First-principles data

DFT-PBEsol gives Zn on the Al site (ZnAl) in LaNiAl (space group #14) (1 in every 8 substituted) a substitution energy E_sub of 0.6 eV.
DFT-r2SCAN predicts that Ge on the Al site (GeAl) (next to 4 Pt) in Pt2CuAl3 (space group #115) (1 in every 12 substituted) has a substitution energy E_sub of 0.9 eV.
vdW-DF2 predicts that As on the N site (AsN) in Ti3InN (space group #65) (1 in every 6 substituted) (remark: doubtful: it includes the strain energy of another functional's geometry) has a substitution energy E_sub of 3.9 eV.
DFT-r2SCAN predicts that Ge on the In site (GeIn) (site 2 of 5) in In5Al2P7 (space group #1) (1 in every 10 substituted) has a substitution energy E_sub of 1.6 eV.
DFT-r2SCAN predicts that Mn substituting for Co in SrCo2C2 (space group I4/mmm) (1 in 10) has a substitution energy E_sub of -0.2 eV.
r2SCAN+rVV10 gives Sn substituting for Sc in ScIn3S6 (space group P21/m) (1 in 4) a substitution energy E_sub of 4.6 eV.
DFT (LDA) predicts that Cd on the Cu site (CdCu) in 3R-YCuO2 (1 in every 7 substituted) (remark: doubtful: it includes the strain energy of another functional's geometry) has a substitution energy E_sub of 1.1 eV.
DFT-HSE06 gives bismuth at the aluminum position (6-fold site) in delta-Al3Ni2 (on 1 of 18 sublattice sites) (remark: doubtful: it includes the strain energy of another functional's geometry) a substitution energy E_sub of 2.4 eV.
DFT-HSE06 predicts that Bi on the Cu site (BiCu) in stannite CZTS (1 in every 10 substituted) has a substitution energy E_sub of 3.9 eV.
DFT-r2SCAN predicts that Si on the Al site (SiAl) (site 1 of 2) in aluminum titanate (space group #36) (1 in every 12 substituted) has a substitution energy E_sub of 2.2 eV.
r2SCAN+rVV10 gives Ca substituting for La in NaLaFeWO6 (space group P21) (1 in 4) (remark: doubtful: it includes the strain energy of another functional's geometry) a substitution energy E_sub of 1.1 eV.
DFT-PBEsol gives La on the Y site (LaY) in Y3Ni6Al2 (space group #229) (1 in every 12 substituted) a substitution energy E_sub of 0.6 eV.
rev-vdW-DF2 gives Se on the Te site (SeTe) in Nb5Te4 (space group #87) (1 in every 12 substituted) (remark: doubtful: it includes the strain energy of another functional's geometry) a substitution energy E_sub of -0.7 eV.
revTPSS predicts that Zr on the Ta site (Zr_Ta) in C15 TaV2 (1 in every 8 substituted) (remark: doubtful: it includes the strain energy of another functional's geometry) has a substitution energy E_sub of 0.7 eV.
optB88-vdW predicts that Bi on the Sn site (BiSn) in SnGeSe3 (space group #162) (1 in every 6 substituted) (remark: doubtful: it includes the strain energy of another functional's geometry) has a substitution energy E_sub of -0.1 eV.
SG4 gives Se on the S site (SeS) (next to 4 Ba and 2 La) in Ba5La3S8 (space group #166) (1 in every 16 substituted) (remark: doubtful: it includes the strain energy of another functional's geometry) a substitution energy E_sub of 0.3 eV.
DFT-PBEsol predicts that Ga substituting for Zn (site 1 of 3) in Mg3La2Zn3 (space group R3m) (1 in 12) has a substitution energy E_sub of -0.4 eV.
r2SCAN+rVV10 gives Al on the Ge site (AlGe) (site 2 of 2) in MnFe2Ge3 (space group #65) (1 in every 18 substituted) (remark: doubtful: it includes the strain energy of another functional's geometry) a substitution energy E_sub of -0.5 eV.
r2SCAN+SOC predicts that Mg on the Zn site (MgZn) in wurtzite zinc telluride (space group #186) (1 in every 18 substituted) (remark: doubtful: it includes the strain energy of another functional's geometry) has a substitution energy E_sub of -0.9 eV.
rVV10 gives Al substituting for Zn in Cu2ZnSnO4 (space group Pmm2) (1 in 4) (remark: doubtful: the cells may be in different spin or electronic states, so their differences needn't come from the stated change) a substitution energy E_sub of -3.0 eV.
DFT-HSE06 gives Pd on the Sn site (PdSn) in Au5Sn (space group #155) (1 in every 4 substituted) (remark: doubtful: it includes the strain energy of another functional's geometry) a substitution energy E_sub of 0.1 eV.
DFT-HSE06 gives Ga substituting for Ge in Sr2Pt3Al4Ge (space group P-4m2) (1 in 4) (remark: doubtful) a substitution energy E_sub of -0.1 eV.
DFT-PBEsol gives Mo on the W site (MoW) in Ta3W (space group #123) (1 in every 8 substituted) a substitution energy E_sub of -0.1 eV.
DFT-PBEsol gives Si on the Ga site (SiGa) in Cr6GaAs (space group #200) (1 in every 4 substituted) a substitution energy E_sub of -1.2 eV.
DFT-r2SCAN gives Cl on the O site (ClO) (next to 4 Sr) in Sr2Ru2O7 (space group #141) (1 in every 28 substituted) (remark: doubtful) a substitution energy E_sub of 1.4 eV.
DFT-r2SCAN predicts that Zn substituting for Al (site 2 of 2) in TaCo4Al3 (space group I4/mmm) (1 in 12) (remark: doubtful) has a substitution energy E_sub of 1.3 eV.
DFT-r2SCAN predicts that Zn on the Al site (ZnAl) in In3GaAl2Sb6 (space group #3) (1 in every 4 substituted) has a substitution energy E_sub of 0.6 eV.
DFT-HSE06 gives Ge on the In site (GeIn) in InAl2As3 (space group #9) (1 in every 8 substituted) (remark: doubtful: it includes the strain energy of another functional's geometry) a substitution energy E_sub of 1.7 eV.
PET-OMat-S (machine-learned potential) gives Se on the S site (SeS) in Nb3S (space group #5) (1 in every 8 substituted) a substitution energy E_sub of 0.8 eV.
PET-OMat-S (machine-learned potential) gives Cl substituting for Te (site 6 of 8) in Cd3Zn5Te8 (space group Cm) (1 in 24) a substitution energy E_sub of -0.4 eV.
MACE-MPA-0 (machine-learned potential) predicts that Ni substituting for Mn (site 1 of 2) in Mn3Co4Si (space group I4/mmm) (1 in 12) has a substitution energy E_sub of 0.8 eV.
r2SCAN+rVV10 gives Ni on the Fe site (NiFe) (next to 2 Fe and 10 Mn) in Mn13Fe3 (space group #38) (1 in every 6 substituted) (remark: doubtful: the cells may be in different spin or electronic states, so their differences needn't come from the stated change) a substitution energy E_sub of -0.4 eV.